Simulation summary

| formula | space group | functional | remark | energy of mixing from BaIn2O4 and BaGa2O4 in the Fd-3m structure [meV/atom] |
|---|---|---|---|---|
| rhombohedral barium indium gallium oxide Ba2InGa3O8 | R-3m | r2SCAN+D4 | doubtful: it includes the strain energy of another functional's geometry | -1.081 |